{"formula": "Sn4S3Se5", "sg": "No. 8", "case": "Cm chemical order, 50% hetero-pairs", "xc": "LDA", "remark": "doubtful: it includes the strain energy of another functional's geometry", "energy relative to the Cm order with 46% unlike pairs [meV/atom]": 0.844}